r²SCAN ΔSCF gives a Ga atom (with a share of the trapped electrons; neighbours O at 1.88, 1.88 and 1.93 Å; nearest metal In at 2.64 Å; 2.56 Å from the defect) at interstitial H (charge -1; as a hydroxyl; nearest metals Zn at 2.4 Å, Zn at 2.4 Å, In at 2.5 Å, Ga at 2.6 Å and In at 2.6 Å) in amorphous InGaZnO4 (cooled at 270 K/ps) (remark: not checked against measurements; a learned potential made the glass; metals trap two of the electrons, and in HSE06 such forms are almost never as stable as charge +1; without the cell's charged background, about 0.2 eV higher per unit of positive charge) a core-level Ga 2p binding-energy shift (relative to its element's mean in the defect-free film) of -0.39 eV.
r²SCAN ΔSCF predicts that a Ga atom (with a share of the trapped electrons; neighbours O at 1.92, 2.07 and 2.16 Å; H at 1.70 Å; nearest metal Ga at 2.54 Å; 1.17 Å from the defect) at an O vacancy holding one H (charge -1; as H on metal; the missing O was bonded to 2 Ga and 1 Zn; nearest metals Ga at 1.2 Å, Ga at 1.8 Å, Zn at 2.5 Å, Ga at 3.3 Å and Ga at 3.3 Å) in a-GaZnO (Ga:Zn = 5:1) (remark: not checked against measurements; a learned potential made the glass; metals trap two of the electrons, and in HSE06 such forms are almost never as stable as charge +1; without the cell's charged background, about 0.2 eV higher per unit of positive charge) has a core-level Ga 2p binding-energy shift (relative to its element's mean in the defect-free film) of -0.57 eV.